At the r2SCAN level, V_Si near the interface of HfO2 over SiO2 on Si(001) (at a depth of 4.4 Å in the Si from interface 1, between its upper (001) surface and SiO2, site bound to 4 Si) (remark: one site in one model; a metastable level in HSE06; the defect moves or rebonds away from this site; a nearby site is lower; a lower state of another sort isn't counted; not converged with the cell's size; the same calculation in HSE06 missed its lab check) shows a Fermi energy relative to the Si VBM at which charge states +2 and +1 are equally stable of 0.10 eV.

At the r²SCAN with a full core hole level, an O atom (neighbours Ga at 1.86 Å (which has 4 O), Zn at 2.01 Å (4 O), Zn at 2.06 Å (4 O), Zn at 2.15 Å (4 O); 2.42 Å from the defect) at an O vacancy (charge +2; the missing O was bonded to 2 Ga and 1 Zn; nearest metals Zn at 1.9 Å, Ga at 2.5 Å, Ga at 2.8 Å, Ga at 2.8 Å and Ga at 3.2 Å) in amorphous ternary oxide containing gallium and zinc in a mole ratio of 2 to 1 (broadened by 1 eV, energy scale aligned to the experimental peak of ZnO) (remark: such values missed their lab check; a learned potential made the glass) shows an O K-edge onset energy (σ = 0.25 Mb) of 532.59 eV, a normalized first moment of the O K-edge XAS spectrum over 528–548 eV of 538.41 eV, a X-ray absorption peak energy E_p (O K edge, 1st of 3 peaks) of 534.1 eV, an O K-edge XAS peak position (peak 2 of 3) of 536.7 eV and a position of the 3rd of 3 oxygen K-edge X-ray absorption peaks of 540.8 eV.

According to RPBE//r²SCAN+rVV10, the reaction H(g) → H(surface) on rearranged form of bare β-Si3N4(0001), after adsorbing 9.3 H per nm² (1.50 nm² cell) (remark: not checked against measurements; a rebuilt layer, which a real surface needn't reach; its edge-sharing tetrahedra may be unusually reactive) has a mean energy of reaction for building up this coverage from zero of -3.32 eV.

At the rev-vdW-DF2 level, the reaction Ni(dmap)2* → Ni(CH3N(CH3)CH2C(CH3)O)(dmap)* + H* on Al/Ni-terminated NiAl(110) precovered with 21.9 Ni per nm² (1.64 nm² cell, dmap: 1-dimethylamino-2-propoxide) (remark: this method missed its lab check on clean surfaces' barriers) shows an activation energy from the adsorbed reactant of 0.82 eV and a TS energy vs. gas-phase reactant of -1.96 eV.